First-principles data

Cu2O(100) representing native copper oxide (bridging OH density 5.6 nm⁻²) versus a-SiO2 (OH density 4.1 nm⁻²), initial uptake of HfCl4 after the inhibitor butylphosphonic acid (100 Pa; a layer with a one-molecule gap in each cell wherever it stays), precursor pressure of 10 Pa by transition-state theory on rev-vdW-DF2//r²SCAN+rVV10 (no better than guessing on published processes) (remark: this method missed its lab check on sticking probabilities; first steps on ideal surfaces, not a film's selectivity; one patch of a glass that a learned potential made; the slab has a lower form; this approach missed its lab check on selectivity; uptake on SiO2 may be too high; uptake on oxidised Cu is rough) → log10 of the uptake rate ratio, surface-oxidized Cu versus SiO2, 150 °C -18.1, log10 of the uptake rate ratio, surface-oxidized Cu versus SiO2, 250 °C -15.4, log10 of the uptake rate ratio, surface-oxidized Cu versus SiO2, 350 °C -13.5